Calculated properties

WFePd6 (space group P4/mmm, #123) was studied in HSE, where its maximum local spin moment equals 3.722 μ_B.
NaBa3Ru2O9 (space group P63/mmc) was studied in GGA-PBEsol (remark: not the ground state), where its maximum local spin moment equals 1.237 μ_B.
Within SCAN+rVV10, a freestanding sheet of MnS2 (space group P-3m1, #164) (thickness of 2 layers) is found to have a maximum local spin moment of 3.121 μ_B.
Within HISS, a (100)-oriented surface of KMoPO5Cl (space group P4/nmm, #129) (film thickness 6.4 Å) is found to have a maximum local spin moment of 0.508 μ_B.